Simulation summary

Ni$_{2}$YGeSi in I4mm, #107 | r2SCAN | 450 nm reflectance 39 % | 550 nm reflectance 37 % | 633 nm reflectance 44 % | 650 nm reflectance 46 %
TiZrSi$_{2}$ in P2$_{1}$/m, #11 | r2SCAN | 450 nm reflectance 45 % | 550 nm reflectance 47 % | 633 nm reflectance 50 % | 650 nm reflectance 51 %
Y2Bi2O in C2/m | r²SCAN+rVV10 | 450 nm reflectance 40 % | 550 nm reflectance 41 % | 633 nm reflectance 40 % | 650 nm reflectance 40 %
AlW$_{6}$Ge in Pm$\bar{3}$, #200 | r2SCAN | 450 nm reflectance 56 % | 550 nm reflectance 57 % | 633 nm reflectance 55 % | 650 nm reflectance 56 %
PdRh$_{5}$Hf$_{6}$ in Immm, #71 | r2SCAN | 450 nm reflectance 29 % | 550 nm reflectance 41 % | 633 nm reflectance 60 % | 650 nm reflectance 61 %
ZrMg in P4/nmm, #129 | r2SCAN | 450 nm reflectance 61 % | 550 nm reflectance 64 % | 633 nm reflectance 62 % | 650 nm reflectance 62 %
Pd$_{7}$Ca$_{3}$B$_{2}$ in R$\bar{3}$m, #166 | r2SCAN | 450 nm reflectance 51 % | 550 nm reflectance 58 % | 633 nm reflectance 58 % | 650 nm reflectance 59 %
PdRhLa$_{2}$P$_{2}$ in P$\bar{6}$m2, #187 | r2SCAN | 450 nm reflectance 41 % | 550 nm reflectance 31 % | 633 nm reflectance 44 % | 650 nm reflectance 44 %
Co$_{5}$V$_{3}$ in Cmmm, #65 | r2SCAN | 450 nm reflectance 64 % | 550 nm reflectance 60 % | 633 nm reflectance 60 % | 650 nm reflectance 60 %
NbZrB$_{4}$ in P6/mmm, #191 | r2SCAN | 450 nm reflectance 44 % | 550 nm reflectance 50 % | 633 nm reflectance 62 % | 650 nm reflectance 62 %
Pd$_{5}$RuSc$_{6}$ in Cmmm, #65 | r2SCAN | 450 nm reflectance 34 % | 550 nm reflectance 40 % | 633 nm reflectance 49 % | 650 nm reflectance 51 %
NiMgLa$_{4}$ in F$\bar{4}$3m, #216 | r2SCAN | 450 nm reflectance 57 % | 550 nm reflectance 65 % | 633 nm reflectance 69 % | 650 nm reflectance 69 %
PuSc$_{3}$S$_{4}$ in R$\bar{3}$m, #166 | r2SCAN | 450 nm reflectance 31 % | 550 nm reflectance 54 % | 633 nm reflectance 63 % | 650 nm reflectance 64 %
Hf4Ir7Ga6 in Im-3m | r2SCAN | 450 nm reflectance 57 % | 550 nm reflectance 54 % | 633 nm reflectance 52 % | 650 nm reflectance 50 %
Pt$_{3}$Ni$_{3}$Zr$_{2}$ in Pmmm, #47 | r2SCAN | 450 nm reflectance 60 % | 550 nm reflectance 61 % | 633 nm reflectance 60 % | 650 nm reflectance 60 %
Ir$_{4}$MgY in F$\bar{4}$3m, #216 | r2SCAN | 450 nm reflectance 78 % | 550 nm reflectance 67 % | 633 nm reflectance 70 % | 650 nm reflectance 69 %
Hf2VZn in P4/mmm | r2SCAN | 450 nm reflectance 48 % | 550 nm reflectance 49 % | 633 nm reflectance 51 % | 650 nm reflectance 50 %
Sn$_{2}$AlGa$_{2}$RhSc$_{3}$ in Amm2, #38 | r2SCAN | 450 nm reflectance 51 % | 550 nm reflectance 47 % | 633 nm reflectance 52 % | 650 nm reflectance 53 %
Hf$_{2}$Mg$_{3}$ in R$\bar{3}$m, #166 | r2SCAN | 450 nm reflectance 68 % | 550 nm reflectance 77 % | 633 nm reflectance 71 % | 650 nm reflectance 71 %
T-50 boron | r2SCAN | 450 nm reflectance 25 % | 550 nm reflectance 17 % | 633 nm reflectance 26 % | 650 nm reflectance 29 %
YAg2Sn in Pmmn | r2SCAN | 450 nm reflectance 51 % | 550 nm reflectance 54 % | 633 nm reflectance 55 % | 650 nm reflectance 55 %
AlCuHf in Imm2, #44 | r2SCAN | 450 nm reflectance 42 % | 550 nm reflectance 45 % | 633 nm reflectance 50 % | 650 nm reflectance 51 %
AuNiBaP in P4/nmm, #129 | r2SCAN | 450 nm reflectance 40 % | 550 nm reflectance 44 % | 633 nm reflectance 46 % | 650 nm reflectance 47 %
CuIr$_{2}$Gd$_{2}$ in Immm, #71 | r2SCAN | 450 nm reflectance 48 % | 550 nm reflectance 49 % | 633 nm reflectance 49 % | 650 nm reflectance 48 %
ZnAu$_{7}$Ba$_{2}$ in P$\bar{4}$m2, #115 | r2SCAN | 450 nm reflectance 49 % | 550 nm reflectance 54 % | 633 nm reflectance 58 % | 650 nm reflectance 59 %
Pt$_{2}$SrO$_{4}$ in I4$_{1}$/a, #88 | r2SCAN | 450 nm reflectance 12 % | 550 nm reflectance 5 % | 633 nm reflectance 31 % | 650 nm reflectance 36 %
Ru$_{2}$Ag$_{2}$O$_{7}$ in Fd$\bar{3}$m, #227 | r2SCAN | 450 nm reflectance 32 % | 550 nm reflectance 47 % | 633 nm reflectance 47 % | 650 nm reflectance 47 %
Ni$_{12}$TaTi$_{3}$ in P4/mmm, #123 | r2SCAN | 450 nm reflectance 68 % | 550 nm reflectance 61 % | 633 nm reflectance 68 % | 650 nm reflectance 68 %
BePt$_{4}$Th$_{2}$Si$_{3}$ in P$\bar{4}$m2, #115 | r2SCAN | 450 nm reflectance 43 % | 550 nm reflectance 43 % | 633 nm reflectance 45 % | 650 nm reflectance 47 %
Ni3RuAl4 in P4/mmm | r2SCAN | 450 nm reflectance 47 % | 550 nm reflectance 51 % | 633 nm reflectance 47 % | 650 nm reflectance 46 %
In$_{3}$RhLa$_{3}$Si$_{2}$ in P$\bar{6}$2m, #189 | r2SCAN | 450 nm reflectance 51 % | 550 nm reflectance 49 % | 633 nm reflectance 53 % | 650 nm reflectance 53 %
zirconium diarsenide in P4/nmm, #129 | r2SCAN | 450 nm reflectance 53 % | 550 nm reflectance 55 % | 633 nm reflectance 57 % | 650 nm reflectance 56 %